Calculated properties

1. Cu2Sb-type MnAlGe [P4/nmm], +1% biaxial strain in the (110) plane: r²SCAN (remark: without LO-TO splitting) top optical phonon 331 cm-1
2. K2TlVSe4 (potassium thallium vanadium selenide) [I-42m, No. 121], 1 GPa: GGA-PBEsol lowest optical phonon at the zone centre (negative if imaginary) 43.61 cm⁻¹
3. Cs3Ag2Cl (cesium silver chloride) [P4/mmm, No. 123]: HSE energy of formation -0.60 eV/atom
4. W-Mo compound WMo2 [Cmme, No. 67], at the lattice parameters of NbMo2: HSE theoretical band gap 0.00 eV
5. Na2CdSiSe2Te2 [C2]: r²SCAN volume 28.4 Å³/atom
6. Rb2Mg2SbBi [P4mm, No. 99]: PET-OMat-S (machine-learned potential) elastic constant C44 9.77 GPa, Poisson's ratio (Hill average) 0.233, longitudinal speed of sound in a polycrystal 2.850 km/s, transverse speed of sound in a polycrystal 1.682 km/s, elastic Debye temperature 168.0 K
7. Cr-Mo-Ru compound Cr3MoRu2 [R-3m, No. 166]: GGA-PBEsol longitudinal speed of sound in a polycrystal 6.763 km/s, transverse speed of sound in a polycrystal 3.562 km/s, elastic Debye temperature 507.6 K
8. Zr-Al-Ga compound ZrAl2Ga [I4/mmm, No. 139]: GGA-PBEsol density of states within about 0.2 eV of the Fermi level 0.310 states/eV per atom, mean Fermi velocity 6.672 10⁵ m/s, shear modulus (Hill average) 83.65 GPa, Young's modulus (Hill average) 200.3 GPa, elastic constant C11 193.9 GPa, elastic constant C12 107.2 GPa
9. AgTaCl6 (silver tantalum chloride) [R-3, No. 148], +0.75% equibiaxial strain in (0001): RS-DDH+SOC theoretical smallest direct gap 4.112 eV
10. Ru2Ni [P-3m1], +2.4% biaxial strain in the (0001) plane: HSE density of states within about 0.2 eV of the Fermi level 0.974 states/eV per atom, mean Fermi velocity 4.896 10⁵ m/s
11. Mo-Rh compound MoRh5 [P-62m, No. 189]: GGA-PBEsol phonon-limited resistivity at 300 K 15.6 μΩ cm
12. K2AlInTe4 [I-42m]: GGA-PBEsol static permittivity 11.0
13. InGaPSb [Pmm2, No. 25], +1% equibiaxial strain in (100): PET-OMat-S (machine-learned potential) energy relative to the unstrained cell 1.615 meV/atom, mean in-plane stress, positive in tension 0.921 GPa
14. CsClF6 [R-3m, No. 166]: PET-MAD-S 1.6+D3(BJ) (machine-learned potential) energy of formation -1.34 eV/atom
15. Ti-Pt-Pd compound TiPt6Pd [P4/mmm, No. 123], +1% equibiaxial strain in (001): DFT-LDA density of states within about 0.2 eV of the Fermi level 0.964 states/eV per atom
16. KB2SbO6 [R-3]: r2SCAN+D3(BJ) (remark: doubtful) hole mass (harmonic mean over directions) 3.164 m_e